Computed values

vanadium trichloride (VCl₃) (R3̄, No. 148) by BLYP (remark: it relaxed far from the starting structure) -> site-resolved spin magnetic moment of V 1.78 Bohr magnetons
rock-salt vanadium(III) nitride (Fm3̄m, No. 225) by LAK -> site-resolved spin magnetic moment of V 1.28 Bohr magnetons
V5Si3 (I4/mcm) by LAK -> site-resolved spin magnetic moment of V 0.83 Bohr magnetons
hexavanadium tridecaoxide (V₆O₁₃) (C2/m, No. 12) by vdW-DF2 -> site-resolved spin magnetic moment of V 0.77 Bohr magnetons, site-resolved spin magnetic moment of O 0.11 Bohr magnetons
hexagonal vanadium disilicide by PBE0 -> site-resolved spin magnetic moment of V 0.25 Bohr magnetons
V (Im-3m) by rev-vdW-DF2 -> site-resolved spin magnetic moment of V 0.00 Bohr magnetons
1T-vanadium(IV) selenide by PBEsol -> site-resolved spin magnetic moment of V 0.31 Bohr magnetons
LaVI5O16 (P21/c), on the r2SCAN structure by PBEsol with its own U and V -> site-resolved spin magnetic moment of V 0.73 Bohr magnetons